LDA predicts that the (10-10) NiFe surface [R-3m, #166] (4.3 Å film) (remark: doubtful: it includes the strain energy of another functional's geometry) has a specific surface energy of 3.15 J m⁻².